First-principles data

Q: What does r2SCAN shifted to the HSE06 gap give for MgPuO4 in P21/c?
A: The computed onset above band gap is 0.13 eV, the onset of direct absorption at 10 per μm is 2.63 eV, the direct absorption at 589 nm is 0.00 per μm and the efficiency of an ideal solar cell 0.5 μm thick by direct absorption is 15.3 %.

Task: estimate the r2SCAN+rVV10 shifted to the HSE06 gap result for Cs2HgSBr6 in I4/mmm.
Answer: computed onset above band gap 0.21 eV, onset of direct absorption at 10 per μm 2.29 eV, direct absorption at 589 nm 0.00 per μm and efficiency of an ideal solar cell 0.5 μm thick by direct absorption 16.0 %

Q: What does r2SCAN+U shifted to the HSE06 gap give for Ca2TaMoO6 in P21/m?
A: The computed onset above band gap is 0.18 eV, the onset of direct absorption at 10 per μm is 2.68 eV, the direct absorption at 589 nm is 0.00 per μm and the efficiency of an ideal solar cell 0.5 μm thick by direct absorption is 11.0 %.

Task: estimate the r2SCAN+rVV10 shifted to the HSE06 gap result for Rb3NbPo2Se2 in Fmm2.
Answer: computed onset above band gap 0.03 eV, onset of direct absorption at 10 per μm 2.38 eV, direct absorption at 589 nm 4.0 per μm and efficiency of an ideal solar cell 0.5 μm thick by direct absorption 25.1 %

Q: What does r2SCAN shifted to the HSE06 gap give for KRhSeS in R3m?
A: The computed onset above band gap is 0.20 eV, the onset of direct absorption at 10 per μm is 2.52 eV, the direct absorption at 589 nm is 0.00 per μm and the efficiency of an ideal solar cell 0.5 μm thick by direct absorption is 15.9 %.

Task: estimate the r2SCAN+U shifted to the HSE06 gap result for Ba3Ce2O5F2 in I4/mmm.
Answer: computed onset above band gap 0.95 eV, onset of direct absorption at 10 per μm 2.72 eV, direct absorption at 589 nm 0.11 per μm and efficiency of an ideal solar cell 0.5 μm thick by direct absorption 9.5 %

Q: What does r2SCAN+rVV10 shifted to the HSE06 gap give for BaSrCdSb2 in Cmc21?
A: The computed onset above band gap is 0.25 eV, the onset of direct absorption at 10 per μm is 2.13 eV, the direct absorption at 589 nm is 8.7 per μm and the efficiency of an ideal solar cell 0.5 μm thick by direct absorption is 23.1 %.

Task: estimate the r2SCAN+U shifted to the HSE06 gap result for CoMn2Ti3(PO4)6 in P1.
Answer: computed onset above band gap 0.21 eV, onset of direct absorption at 10 per μm 4.19 eV, direct absorption at 589 nm 0.00 per μm and efficiency of an ideal solar cell 0.5 μm thick by direct absorption 6.6 %

Q: What does r2SCAN shifted to the HSE06 gap give for Cu2ZnSiTe2Se2 in C2?
A: The computed onset above band gap is 0.07 eV, the onset of direct absorption at 10 per μm is 2.22 eV, the direct absorption at 589 nm is 7.0 per μm and the efficiency of an ideal solar cell 0.5 μm thick by direct absorption is 30.5 %.

Task: estimate the r2SCAN+U shifted to the HSE06 gap result for CuCrF6 in R-3.
Answer: computed onset above band gap 0.02 eV, onset of direct absorption at 10 per μm 1.78 eV, direct absorption at 589 nm 71 per μm and efficiency of an ideal solar cell 0.5 μm thick by direct absorption 24.8 %

Q: What does r2SCAN shifted to the HSE06 gap give for SrRhNpO6 in P-31c?
A: The computed onset above band gap is 0.00 eV, the onset of direct absorption at 10 per μm is 2.08 eV, the direct absorption at 589 nm is 12 per μm and the efficiency of an ideal solar cell 0.5 μm thick by direct absorption is 25.3 %.

Q: What does r2SCAN shifted to the HSE06 gap give for AgB2O4 in I-42d?
A: The computed onset above band gap is 0.07 eV, the onset of direct absorption at 10 per μm is 2.29 eV, the direct absorption at 589 nm is 1.6 per μm and the efficiency of an ideal solar cell 0.5 μm thick by direct absorption is 20.5 %.